Simulation summary

Within PBEsol, AuPt2Zn (space group I-4m2, #119) is found to have an electronic density of states near the Fermi level (within about 0.2 eV) of 0.581 states/eV per atom and a mean Fermi speed of 4.277 10⁵ m/s.
Within LDA, GaGeO3 (space group P-31m, #162) (-1.2% uniaxial deformation along [11-20]) is found to have an energy difference ΔE with respect to the unstrained lattice of 1.248 meV atom⁻¹ and an axial stress under uniaxial loading (tensile positive) of -2.726 GPa.
AlNb2Sb3 (space group P-4m2, #115) was studied in r²SCAN (remark: doubtful), where its ρ_ab (phonon-limited, 300 K) equals 35.14 μΩ·cm, its c-axis ρ_e-ph at 300 K equals 64.29 μΩ·cm, its total EPC strength λ equals 0.115 and its electron MFP at 300 K equals 15.45 nm.
K3Mg2F7 (space group I4/mmm) was studied in r2SCAN+D3(BJ)-ATM, where its lowest optical-branch frequency at the BZ center (negative for an imaginary mode) equals 81.13 1/cm, its mean electronic dielectric constant ε_∞ equals 1.993, its polarization-averaged long-wavelength refractive index equals 1.412 and its double refraction (n_e − n_o) equals -0.002.
Within LDA, MoCo (space group P4/mmm) is found to have a lowest optical-branch frequency at the BZ center (negative for an imaginary mode) of 184.0 1/cm.
As2In5Sb3 (space group R3m, #160) (+1.5% isotropic strain within the (11-20) plane) was studied in PBEsol, where its mean atomic volume equals 32.6 Å^3/atom.
Cd4HgTe5 (space group Imm2, #44) was studied in PBEsol, where its formation energy from the elements equals -0.33 eV/atom.
Al2Co2Cu (space group Cm, #8) was studied in EAM (force field) (remark: doubtful: it relaxed to a cell whose proportions differ from the given one's by over 8%), where its mean atomic volume equals 13.3 Å^3/atom.
Within revTPSS, cubic GeMg2 (remark: doubtful: the gap is so narrow that the bands may be crossed or inverted) is found to have a calculated band gap of 0.03 eV. Experiment gives it a band gap of 0.54 eV (antifluorite, 298 K).
Within r²SCAN, NaLiMgS2 (space group P3m1) (remark: doubtful) is found to have a reciprocal of the direction-averaged inverse hole effective mass of 1.105 m₀.
Cd2SSe2Zn (space group P3m1, #156) was studied in HSE06, where its calculated direct band gap equals 1.760 eV.
Within WC, TiZnZr (space group P4/nmm, #129) (constrained to the ZrTiCu lattice) is found to have an electronic density of states near the Fermi level (within about 0.2 eV) of 1.112 states/eV per atom.